1. gas-phase reaction Ti(NMe2)(OiPr)3 → Ti(OiPr)3 + NMe2: r2SCAN-D4//PBE0-D3(BJ) (remark: not checked against measurements) bond dissociation enthalpy at 298 K 301.8 kJ/mol
2. the gas-phase reaction BiCl2(OiPr) → BiCl2 + OiPr: PBE0-D3(BJ) (remark: not checked against measurements) bond dissociation enthalpy at 298 K 248.6 kJ/mol, reaction entropy at 298 K and 1 bar 184 J/(mol K)